DFT results

crystal & system & method & remark & E$_{a}$,overall incl. desorption (largest energy increase from any state to a later one) [eV] \\
\hline
α-cristobalite SiO$_{2}$(101) terminated by 4.9 non-geminal single silanol groups per nm² & reaction O-SiMe3* + Zr(NMe2)4 → O-Zr(NMe2)3* + SiMe3(NMe2) (inhibitor's displacement; following O-H* + SiMe3(NMe2) → O-SiMe3* + HNMe2; the grafted Si is bonded to one O of the surface), 1.63 nm² cell & rev-vdW-DF2//r2SCAN+rVV10 & not checked against measurements; a barrierless path may exist; includes a rearrangement after desorption; the saddle may be that of another motion & 1.95 \\